Calculations on C replacing N (site 3 of 5) in Ti3ZrHfN5 (R3m) (with 5% carbon) with DFT (PBEsol) yield a density of states within about 0.4 eV of the Fermi level of 0.358 states/eV per atom.

With DFT-LDA, we obtain for TiV5S6 (P-31m) (remark: doubtful: it includes the strain energy of another functional's geometry) an energy of mixing from TiS and VS in the P63/mmc structure of 6.311 meV/atom.

Calculations on Au substituting for Rh in YRhBi2 (C2/m) (1 in 8) with PET-OMat-S (machine-learned potential) yield a substitution energy of 0.38 eV.

With BEEF-vdW, we obtain for a (110)-oriented Y2MgTe4 surface (C2/m) (12.2 Å thick) (remark: doubtful: it includes the strain energy of another functional's geometry) a surface energy of 0.50 J/m2.

Calculations on the (010) surface of CaNi2P4 (Fddd) (9.2 Å film) with WC yield a work function of 3.77 eV.

With DFT (PBEsol), we obtain for a (101)-oriented film of Mo4VSi3 (with a thickness of about 11 Å, orientation given in the ordered crystal's own axes) a lattice constant a of 9.572 Å, a lattice constant b of 10.70 Å, a mean distance to the nearest neighbour of 2.498 Å and a height between the outermost atoms of 9.477 Å.

With DFT (PBEsol), we obtain for the (001) surface of Fe (Fm-3m) (10.2 Å film) a work function of 4.91 eV. When Fe (Im-3m) is measured, the work function is 4.4 eV ((001) face, approximate value).

Calculations on Hf replacing Ta (site 2 of 2) in Mo8Ta3 (C2/m) (1 out of 9) with rev-vdW-DF2 yield a density of states within about 0.4 eV of the Fermi level of 0.508 states/eV per atom.

With DFT (r2SCAN), we obtain for YPd7 (Fm-3m) (remark: doubtful) a density of states within about 0.4 eV of the Fermi level of 1.029 states/eV per atom.

With SevenNet-0 (machine-learned potential), we obtain for Ni4Pt7 (P-1) a volume of 14.0 Å³/atom.

Calculations on Cu14AuRh (Amm2) with SG4 yield a density of states within about 0.4 eV of the Fermi level of 0.395 states/eV per atom.

Calculations on a sheet of W2Mo3Se10 (Cm) (1 layer) with r2SCAN+D3(BJ) yield a computed smallest direct gap of 1.590 eV. As measured, bulk Mo0.6W0.4Se2 (alloy, P63/mmc) has a smallest direct gap of 1.55 eV (single crystal, 300 K, A exciton transition energy, exciton binding not added, piezoreflectance).

With LAK, we obtain for a neutral Mg vacancy (site 4 of 5) in HfMg14Ca (P4/mmm) (32-atom cell, chemical potentials of the pure elements) (remark: doubtful: it includes the strain energy of another functional's geometry) a defect formation energy of 1.46 eV.

Calculations on a neutral Ca vacancy (next to 12 Al and 4 Ca) in BaCa3Al8 (P3m1) (36-atom cell, from the pure elements) with SG4 (remark: doubtful: it includes the strain energy of another functional's geometry) yield a defect formation energy of 2.33 eV.

Calculations on a neutral Se vacancy (next to 4 Pb and 2 Sn) in SnPb2S2Se (Pm) (24-atom cell, chemical potentials of the pure elements) with DFT (PBEsol) yield a defect formation energy of 1.97 eV.

With hybrid DFT (HSE06), we obtain for a neutral Ca vacancy (12-fold site) in Ca3Li4Si2N6 (C2/m) (30-atom cell, chemical potentials of the pure elements) (remark: doubtful: it includes the strain energy of another functional's geometry) a defect formation energy of 5.14 eV.

Calculations on NiCo3Mn4 (I4/mmm) with hybrid DFT (HSE06) yield a computed band gap of 0.00 eV.

Calculations on the (100) surface of In5GaAs2Sb4 (C2) (13.4 Å film) with r2SCAN+D3(BJ)-ATM yield an ionization energy of 4.73 eV.

With DFT (PBEsol), we obtain for a neutral Sb antisite on the Ti site (14-fold site) in CoTi6Sb2 (P-62m) (27-site supercell) a density of states within about 0.4 eV of the Fermi level of 0.892 states/eV per atom.

With MS2, we obtain for Al5Ga3PAs7 (Pm) (remark: doubtful: it includes the strain energy of another functional's geometry) an energy of formation of -0.52 eV/atom.

Calculations on a (001)-oriented GaKH2 surface (Cmcm) (9.0 Å thick) with DFT-LDA (remark: doubtful: it includes the strain energy of another functional's geometry) yield a surface energy of 0.64 J/m2.

With EAM (force field), we obtain for NiPt5Co4 (P4/mmm) a bulk modulus of 231 GPa.

With DFT (PBEsol), we obtain for a neutral vanadium vacancy in WVNb2C3 (R3m) (28-site supercell) a density of states within about 0.4 eV of the Fermi level of 0.469 states/eV per atom.

With rMS-RPBEl, we obtain for a (010)-oriented GaInAg2Sr surface (Imm2) (4.5 Å thick) a density of states within about 0.2 eV of the Fermi level of 0.544 states/eV per atom.